Computed values

MgKCsSe2 [P-4m2], pressure: 1.5 GPa by DFT (r2SCAN) → mean atomic volume 32.5 Å3/atom
skutterudite Os4LaSb12, pressure: 4 GPa by DFT (r2SCAN) → mean atomic volume 23.4 Å3/atom
Sn2LaKO6 [P4/mmm], +1.5% biaxial strain parallel to (001) by WC → theoretical E_g 0.83 eV
ordered Mg0.5Hg0.5I2 [P-4m2], +0.75% biaxial strain parallel to (001) by optB88-vdW → mean atomic volume 40.7 Å3/atom